When a neutral O interstitial in Ta14WMo [P4/mmm] (32-atom cell) is calculated with r2SCAN+D3(BJ)-ATM, the density of electronic states g(E) within roughly 0.4 eV on either side of the Fermi level is 1.026 states/eV per atom.
When BCuSSe [I212121] is calculated with SOGGA, the harmonic mean of the directional hole effective masses is 0.650 m0.
We ran r2SCAN+rVV10 on Au5Hf3 [P4/mmm] and found that its density of electronic states g(E) within roughly 0.2 eV on either side of the Fermi level is 0.486 states/eV per atom.
We ran PET-OMat-S (machine-learned potential) on iridium replacing rhodium in Al2RhRu [Fm-3m] (1 in 8) and found that its substitutional energy is 0.2 eV.
We ran r2SCAN+rVV10+SOC on the neutral gold vacancy (site 3 of 3) in Au4GaLa2Si3 [P-4m2] (30-atom cell, from the pure elements) (remark: doubtful: it includes the strain energy of another functional's geometry) and found that its formation enthalpy is 2.2 eV.
We ran HSEsol on the (11-20) AlGeP surface [P3m1] (3.9 Å film) and found that its ionization energy is 5.6 eV.
When sulfur replacing iodine in matlockite-type BaFI [P4/nmm] (12.5% S) is calculated with DFT-r2SCAN, the lattice parameter a is 4.622 Å, the c-axis length is 8.108 Å, the avg. dopant–NN distance (18 neighbors) is 3.928 Å and the volumetric strain based on volume per atom is -1.257 %.
When a neutral Au vacancy (12-fold site) in Au6Cu [P4/mmm] (28-atom cell) is calculated with r2SCAN+D3(BJ), the density of electronic states g(E) within roughly 0.4 eV on either side of the Fermi level is 0.249 states/eV per atom.
We ran SevenNet-l3i5+D3(BJ) (machine-learned potential) on As2BaF8 [C2/m] and found that its volume per atom is 15 Å³/atom.
We ran BEEF-vdW on the (010) surface of Rb2Na3Br5 [C2/m] (6.7 Å film) (remark: doubtful: it includes the strain energy of another functional's geometry) and found that its γ_surf is 0.3 J m⁻².
Experiment gives MnAl (τ, P4/mmm) an ordered moment of 1.94 μB (for Mn). When MnAl (manganese aluminum) [P4/mmm] is calculated with DFT-PBEsol, the density of electronic states g(E) within roughly 0.4 eV on either side of the Fermi level is 0.595 states/eV per atom, the DOS spin polarization near EF is -40.17 % and the largest local magnetic moment (spin contribution) is 2.286 Bohr magnetons.
When the neutral nitrogen vacancy (next to 2 Li, 2 Nb and 2 Sc) in LiN4NbSc2 [Fmm2] (32-atom cell, from the pure elements) is calculated with DFT-PBEsol, the formation enthalpy is 2.1 eV.
When the neutral yttrium vacancy in Mo4YZr [F-43m] (24-atom cell, from the pure elements) is calculated with DFT-HSE06 (remark: doubtful: it includes the strain energy of another functional's geometry), the formation enthalpy is 5.5 eV.
When the (0001) Cu2Ir surface [P-3m1] (6.3 Å film) is calculated with DFT-r2SCAN, the density of electronic states g(E) within roughly 0.2 eV on either side of the Fermi level is 0.867 states/eV per atom.
When the (010) In2LaPd8 surface [P-1] (12.3 Å film) is calculated with DFT-r2SCAN, the γ_surf is 1.3 J m⁻².
We ran SCAN on the (110) surface of AuCuIn [I4mm] (9.6 Å film) (remark: doubtful) and found that its density of electronic states g(E) within roughly 0.2 eV on either side of the Fermi level is 0.296 states/eV per atom.
We ran DFT-r2SCAN on Nb4AlGeC2 [P-6m2] and found that its density of electronic states g(E) within roughly 0.2 eV on either side of the Fermi level is 0.352 states/eV per atom.
We ran HISS+SOC on the (001) surface of Cs3H2F [Immm] (6.5 Å film) and found that its CBM depth below vacuum is 0.8 eV.
When Hf substituting for Y in LaYSeS [R3m] (1 in 7) is calculated with DFT-HSE06, the substitutional energy is 2.1 eV.
When the (10-11) InLa2Pd6 surface [P-3m1] (15.5 Å film) is calculated with SG4, the density of electronic states g(E) within roughly 0.2 eV on either side of the Fermi level is 0.316 states/eV per atom.
We ran BEEF-vdW on a neutral Rb vacancy in RbK3Na2As2 [P3m1] (32-atom cell) and found that its calculated maximum gap around the Fermi energy is 0.227 eV and its calculated HOMO-LUMO gap is 0.000 eV.
We ran HSE06+D3(BJ) on Hf2ZrTaSe8 [Pm] and found that its calculated bandgap is 0.0 eV.
We ran DFT-r2SCAN on As2CuK2Rb3 [R-3m] and found that its volume per atom is 33 Å³/atom.
We ran DFT-r2SCAN on the neutral tin vacancy (4-fold site) in Ir4La2SbSn3 [P-4m2] (30-atom cell, from the pure elements) and found that its formation enthalpy is 2.1 eV.